DFT results

Task: estimate the r2SCAN+rVV10 on rev-vdW-DF2 geometries result for an ordered monolayer of C6H6O (R-OH → RO* + ½ H2, R = phenyl) on Ni(111) (clean surface) (remark: not checked against measurements; a small difference, which magnifies errors; at one density or more, a ring has leant over, and binds through its carbons).
Answer: reaction energy per added molecule (on going from 3.21 to 3.85 per nm², negative if favourable) -3.0 eV and reaction energy per added molecule (on going from 3.85 to 4.81 per nm², negative if favourable) 0.1 eV

Q: What does rev-vdW-DF2 give for an ordered monolayer of the phosphonic acid C12H11O3P (R-PO(OH)2 → RPO3H* + ½ H2, R = biphenyl-4-yl) on Co(0001) (clean surface) (remark: not checked against measurements; a small difference, which magnifies errors)?
A: The reaction energy per added molecule (on going from 3.17 to 3.81 per nm², negative if favourable) is -1.8 eV and the reaction energy per added molecule (on going from 3.81 to 4.76 per nm², negative if favourable) is -1.9 eV.

Task: estimate the optB88-vdW on rev-vdW-DF2 geometries result for an ordered monolayer of the phosphonic acid C6H7O3P (R-PO(OH)2 → RPO3* + H2, R = phenyl) on bare Ir(111) (remark: not checked against measurements; a thicker slab probably binds a little more strongly; a small difference, which magnifies errors).
Answer: reaction energy per added molecule (on going from 3.93 to 4.49 per nm², negative if favourable) -1.8 eV and reaction energy per added molecule (on going from 4.49 to 5.24 per nm², negative if favourable) -1.9 eV

Task: estimate the BEEF-vdW on rev-vdW-DF2 geometries result for an ordered monolayer of the carboxylic acid C11H5F17O2 (R-COOH → RCOO* + ½ H2, R = 1H,1H,2H,2H-perfluorodecyl) on W(110) (clean surface) (remark: not checked against measurements; a small difference, which magnifies errors; at one density or more, a carboxylate has bent over, and binds through its carbon too).
Answer: reaction energy per added molecule (on going from 2.36 to 2.83 per nm², negative if favourable) -2.6 eV and reaction energy per added molecule (on going from 2.83 to 3.54 per nm², negative if favourable) -3.1 eV

Q: What does optB88-vdW on rev-vdW-DF2 geometries give for an ordered monolayer of the sulfonic acid C18H38O3S (R-SO3H → RSO3* + ½ H2, R = octadecyl) on bare Rh(111) (remark: not checked against measurements; a small difference, which magnifies errors)?
A: The reaction energy per added molecule (on going from 3.22 to 4.02 per nm², negative if favourable) is -3.7 eV and the reaction energy per added molecule (on going from 4.02 to 4.60 per nm², negative if favourable) is -3.6 eV.

Task: estimate the optB88-vdW on rev-vdW-DF2 geometries result for an ordered monolayer of the sulfonic acid C12H26O3S (R-SO3H → RSO3* + ½ H2, R = dodecyl) on Ta(110) (clean surface) (remark: not checked against measurements; a small difference, which magnifies errors).
Answer: reaction energy per added molecule (on going from 3.72 to 4.35 per nm², negative if favourable) -3.3 eV and reaction energy per added molecule (on going from 4.35 to 5.21 per nm², negative if favourable) -3.8 eV

Q: What does rev-vdW-DF2 give for an ordered monolayer of the alcohol C18H38O (R-OH → RO* + H*, R = octadecyl, H* on a surface anion) on bare rutile TiO2(110) (remark: not checked against measurements; sensitive to the slab's thickness; a small difference, which magnifies errors; at one density or more, protons moved, so the layer isn't quite the equation's product)?
A: The reaction energy per added molecule (on going from 2.61 to 3.49 per nm², negative if favourable) is -3.0 eV.

Task: estimate the r2SCAN+rVV10 on rev-vdW-DF2 geometries result for an ordered monolayer of the thiol C8H18S (R-SH → RS* + H*, R = octyl, H* on a surface anion) on bare rutile GeO2(110) (remark: not checked against measurements; sensitive to the slab's thickness; a small difference, which magnifies errors; at one density or more, not every molecule is bonded to the surface; at one density or more, protons moved, so the layer isn't quite the equation's product).
Answer: reaction energy per added molecule (on going from 3.74 to 4.20 per nm², negative if favourable) -0.3 eV

Task: estimate the BEEF-vdW on rev-vdW-DF2 geometries result for an ordered monolayer of the alcohol C10H5F17O (R-OH → RO* + H*, R = 1H,1H,2H,2H-perfluorodecyl, H* on a surface anion) on bare monoclinic ZrO$_{2}$(001) substrate (remark: not checked against measurements; the surface may rebuild to a lower form; a small difference, which magnifies errors; at one density or more, the reference surface relaxed to a lower form).
Answer: reaction energy per added molecule (on going from 1.86 to 2.48 per nm², negative if favourable) -1.5 eV

Q: What does optB88-vdW on rev-vdW-DF2 geometries give for an ordered monolayer of the phosphonic acid C11H23O3P (R-PO(OH)2 → RPO3H* + ½ H2, R = undec-10-enyl) on Ag(111) (clean surface) (remark: not checked against measurements; a small difference, which magnifies errors)?
A: The reaction energy per added molecule (on going from 3.47 to 3.97 per nm², negative if favourable) is -2.8 eV and the reaction energy per added molecule (on going from 3.97 to 4.63 per nm², negative if favourable) is -2.1 eV.

Q: What does r2SCAN+rVV10 on rev-vdW-DF2 geometries give for an ordered monolayer of the amine C18H39N (R-NH2 → RNH2*, R = octadecyl) on bare Ti(0001) (remark: not checked against measurements; r2SCAN+rVV10's magnetism here may be an artefact; a small difference, which magnifies errors; at one density or more, without spin, though the layer may be magnetic)?
A: The reaction energy per added molecule (on going from 3.85 to 4.49 per nm², negative if favourable) is -2.3 eV and the reaction energy per added molecule (on going from 4.49 to 5.39 per nm², negative if favourable) is -1.8 eV.

Q: What does r2SCAN+rVV10 on rev-vdW-DF2 geometries give for an ordered monolayer of the phosphonic acid C8H19O3P (R-PO(OH)2 → RPO3H* + H*, R = octyl, H* on a surface anion) on bare tetragonal SrTiO3(001), SrO-ended (remark: not checked against measurements; a small difference, which magnifies errors; at one density or more, protons moved, so the layer isn't quite the equation's product; at one density or more, includes a rearrangement of the surface)?
A: The reaction energy per added molecule (on going from 2.20 to 3.30 per nm², negative if favourable) is -2.6 eV.

Q: What does r2SCAN+rVV10 on rev-vdW-DF2 geometries give for an ordered monolayer of the thiol C8H18S (R-SH → RS* + ½ H2, R = octyl) on clean β-Mo$_{2}$N(001) (remark: not checked against measurements; r2SCAN+rVV10's magnetism here may be an artefact; the uncoated surface has a lower, rebuilt form; a small difference, which magnifies errors)?
A: The reaction energy per added molecule (on going from 3.69 to 5.54 per nm², negative if favourable) is -2.4 eV.

Q: What does rev-vdW-DF2 give for an ordered monolayer of the sulfonic acid C18H38O3S (R-SO3H → RSO3* + ½ H2, R = octadecyl) on bare RuAl(110) (remark: not checked against measurements; r2SCAN+rVV10's magnetism here may be an artefact; a small difference, which magnifies errors)?
A: The reaction energy per added molecule (on going from 3.19 to 3.99 per nm², negative if favourable) is -3.1 eV.

Q: What does rev-vdW-DF2 give for an ordered monolayer of the thiol C10H5F17S (R-SH → RS* + H*, R = 1H,1H,2H,2H-perfluorodecyl, H* on a surface anion) on adsorbate-free AlN(10-10) (remark: not checked against measurements; a small difference, which magnifies errors; at one density or more, a packing with broken molecules is lower, so the layer may not last)?
A: The reaction energy per added molecule (on going from 2.16 to 2.59 per nm², negative if favourable) is -2.9 eV and the reaction energy per added molecule (on going from 2.59 to 3.24 per nm², negative if favourable) is -4.2 eV.

Q: What does r2SCAN+rVV10 on rev-vdW-DF2 geometries give for an ordered monolayer of the amine C18H39N (R-NH2 → RNH2*, R = octadecyl) on bare Au(111) (remark: not checked against measurements; without the herringbone reconstruction; a small difference, which magnifies errors; at one density or more, not every molecule is bonded to the surface)?
A: The reaction energy per added molecule (on going from 3.92 to 4.58 per nm², negative if favourable) is -1.3 eV and the reaction energy per added molecule (on going from 4.58 to 5.49 per nm², negative if favourable) is -2.9 eV.